Computed values

## TiCoAl2 in Pmn21
PET-OMat-S (machine-learned potential) results
minimum optical phonon frequency ω_min at the Γ point (imaginary modes negative): 121.6 1/cm

## rock-salt SrSe in Fm-3m, +2% biaxial strain in the (001) plane
PBEsol results
minimum optical phonon frequency ω_min at the Γ point (imaginary modes negative): 117.3 1/cm
average high-frequency dielectric constant: 5.320
static refractive index n(0) averaged over directions: 2.306
birefringence n∥ − n⊥ relative to the optic axis: 0.011
measured: unstrained SrSe (Fm-3m): electronic permittivity 4.24, refractive index 2.22 (at 589 nm)

## HfLu in No. 187
PBE results
minimum optical phonon frequency ω_min at the Γ point (imaginary modes negative): 74.33 1/cm

## AgMnSi in No. 216
r²SCAN results
minimum optical phonon frequency ω_min at the Γ point (imaginary modes negative): 182.4 1/cm

## tetragonal BaTiO₃, ε_[110] = +2.4%, uniaxial
PBEsol results
minimum optical phonon frequency ω_min at the Γ point (imaginary modes negative): -203.3 1/cm
average high-frequency dielectric constant: 6.350
static refractive index n(0) averaged over directions: 2.520
measured: unstrained BaTiO3 (P4mm): electronic permittivity 5.8 (square of refractive index), refractive index 2.4 (average index)

## TiSnO₄ in No. 65
PBEsol results
remark: doubtful
minimum optical phonon frequency ω_min at the Γ point (imaginary modes negative): -95.60 1/cm

## Ga4Te2SeS in P3m1, +2.4% biaxial strain in the (0001) plane
PET-MAD-S 1.6+D3(BJ) (machine-learned potential) results
minimum optical phonon frequency ω_min at the Γ point (imaginary modes negative): 21.38 1/cm

## NbMoN₂ in No. 187
PW91 results
minimum optical phonon frequency ω_min at the Γ point (imaginary modes negative): 155.9 1/cm

## La₂O₃ in No. 164, +2.4% biaxial strain in (101̄0), no Poisson relaxation
PET-MAD-S 1.6 (machine-learned potential) results
minimum optical phonon frequency ω_min at the Γ point (imaginary modes negative): 86.38 1/cm

## InAuSb2 in R3m
PET-MAD-S 1.6 (machine-learned potential) results
minimum optical phonon frequency ω_min at the Γ point (imaginary modes negative): 32.21 1/cm

## Li2AuP in P63/mmc, +1.2% biaxial strain in the (0001) plane
PBEsol results
minimum optical phonon frequency ω_min at the Γ point (imaginary modes negative): 30.56 1/cm

## HfMoN₂ in No. 187
MACE-MPA-0 (machine-learned potential) results
remark: doubtful: it relaxed to a cell whose proportions differ from the given one's by over 8%
minimum optical phonon frequency ω_min at the Γ point (imaginary modes negative): -71.19 1/cm

## Nb₂RuCo₃ in No. 194
PET-OMat-S (machine-learned potential) results
minimum optical phonon frequency ω_min at the Γ point (imaginary modes negative): 55.04 1/cm

## MoTe2, sheet
CHGNet 0.3.0 (machine-learned potential) results
minimum optical phonon frequency ω_min at the Γ point (imaginary modes negative): 92.13 1/cm

## TiSSe in No. 156
LDA results
minimum optical phonon frequency ω_min at the Γ point (imaginary modes negative): 143.0 1/cm

## ordered GeS₀.₂₅Se₀.₇₅ in No. 74
SevenNet-l3i5 (machine-learned potential) results
minimum optical phonon frequency ω_min at the Γ point (imaginary modes negative): -131.3 1/cm

## CuCrS₂ in No. 160, +3% biaxial strain in (0001), no Poisson relaxation
PBEsol results
minimum optical phonon frequency ω_min at the Γ point (imaginary modes negative): 74.69 1/cm

## MgCdZnS₃ in No. 156
PBE results
minimum optical phonon frequency ω_min at the Γ point (imaginary modes negative): 29.68 1/cm

## vacancy-ordered double perovskite Cs₂SnBr₆ in No. 225
PBE+D3(BJ) results
minimum optical phonon frequency ω_min at the Γ point (imaginary modes negative): 31.86 1/cm

## K₂GaBO₄ in No. 216, pressure: 5 GPa
PET-OMAD-S (machine-learned potential) results
minimum optical phonon frequency ω_min at the Γ point (imaginary modes negative): -229.6 1/cm

## Ti₃Ni₃GeSi₂ in No. 174
MACE-MPA-0 (machine-learned potential) results
minimum optical phonon frequency ω_min at the Γ point (imaginary modes negative): 118.6 1/cm

## NbWMo₂S₈ in No. 25
GFN1-xTB (tight binding) results
minimum optical phonon frequency ω_min at the Γ point (imaginary modes negative): 19.22 1/cm

## IrO2, sheet
LDA results
minimum optical phonon frequency ω_min at the Γ point (imaginary modes negative): 407.8 1/cm

## Ca₂ZnN₂ in No. 139, biaxially strained by +2.4% in the (001) plane
PBEsol results
minimum optical phonon frequency ω_min at the Γ point (imaginary modes negative): 146.5 1/cm

## TaNb2AsP2 in Cm
PET-OMat-S (machine-learned potential) results
minimum optical phonon frequency ω_min at the Γ point (imaginary modes negative): 106.5 1/cm

## CSi₃ in No. 115
PET-OMAD-S (machine-learned potential) results
minimum optical phonon frequency ω_min at the Γ point (imaginary modes negative): 211.8 1/cm

## TiTa₂Al₉ in No. 69, biaxially strained by +1.5% in the (001) plane
PBEsol results
minimum optical phonon frequency ω_min at the Γ point (imaginary modes negative): 96.05 1/cm

## ScInN2 in P3m1
PBE results
minimum optical phonon frequency ω_min at the Γ point (imaginary modes negative): 120.1 1/cm
average high-frequency dielectric constant: 6.951
static refractive index n(0) averaged over directions: 2.636

## HfZrO4 in Cmmm, +3% uniaxial strain along [100], other dimensions held
PBEsol results
minimum optical phonon frequency ω_min at the Γ point (imaginary modes negative): 104.1 1/cm
average high-frequency dielectric constant: 4.930
static refractive index n(0) averaged over directions: 2.220

## TiVSi₄ in No. 22
PET-OMat-S (machine-learned potential) results
minimum optical phonon frequency ω_min at the Γ point (imaginary modes negative): 190.3 1/cm

## NbSi₄C₅ in No. 156
MACE-MPA-0 (machine-learned potential) results
minimum optical phonon frequency ω_min at the Γ point (imaginary modes negative): 89.76 1/cm

## Ge₅Si in No. 44, +1% biaxial strain in (001), no Poisson relaxation
Tersoff (force field) results
minimum optical phonon frequency ω_min at the Γ point (imaginary modes negative): 132.9 1/cm